Computed values

[r²SCAN] BiAlO3 (space group Pcca): K/μ = 1.86, longitudinal acoustic velocity = 4.90 km s⁻¹, sound velocity v_T (shear mode) = 2.74 km s⁻¹, average speed of sound = 3.05 km s⁻¹, characteristic Debye temperature Θ = 383 K, minimum lattice contribution to the thermal conductivity = 1.0 W/m-K
[r²SCAN] Hf2TiRh (space group P4/mmm): mean atoms-in-molecules (AIM) basin volume for Hf = 17.9 Å^3, mean atoms-in-molecules (AIM) basin volume for Ti = 15.0 Å^3, mean atoms-in-molecules (AIM) basin volume for Rh = 23.0 Å^3
[r²SCAN] AgScS2 (space group R-3m): density-of-states mass of conduction electrons = 4.1 m_0, effective density of states in the conduction band at 300 K = 2.1e+20 per cm³, energy of the next conduction band above the lowest one = 1.24 eV, hole eff. mass = 0.56 m_0, effective hole mass for density of states calculations = 1.6 m_0, effective density of states at the valence band edge at 300 K = 5.1e+19 per cm³
[r²SCAN + spin-orbit coupling] magnesium thiogallate (space group I-42m): E_g (r2SCAN+SOC) = 2.58 eV